DFT results

## rock salt PbTe [No. 225]
DFT (r2SCAN) results
volumetric mass density: 7.96 g cm⁻³
formation energy with respect to competing phases: -297 meV/atom
atomisation energy per atom: 3.05 eV per atom
lab value: density = 8.16 g/cm³ (altaite, 293 K), cohesive energy = 465 kJ/mol (heats of formation)

## LaMnN2 [No. 5]
DFT (r2SCAN) results
volumetric mass density: 6.20 g cm⁻³
atomisation energy per atom: 5.30 eV per atom
density of states at the Fermi level: 0.15 per eV per atom

## MnAu4 [No. 87]
DFT (r2SCAN) results
theoretical E_gap: 0.00 eV

## Mg3V2O8 [No. 166]
DFT (r2SCAN) results
net magnetic moment μ: 0.00 Bohr magnetons per atom

## FeNiP [P-62m]
DFT (r2SCAN) results
formation energy per atom: -0.42 eV per atom

## CsKMnSe4 [Cc]
DFT (r2SCAN) results
maximum local magnetic moment: 4.19 Bohr magnetons
net magnetization: 0.00 T
energy change from FM to the most stable non-FM ordering: -37.7 meV per magnetic atom

## Cs4CuO4 [P-421c]
DFT (r2SCAN) results
formation energy per atom: -1.03 eV per atom

## Ni3O2(BO3) [No. 10]
DFT (r2SCAN) results
remark: the magnetic order is undecided
maximum local magnetic moment: 1.67 Bohr magnetons
net magnetization: 0.14 T
absolute DOS spin polarization at EF: 89 %
energy change from FM to the most stable non-FM ordering: -14 meV per magnetic atom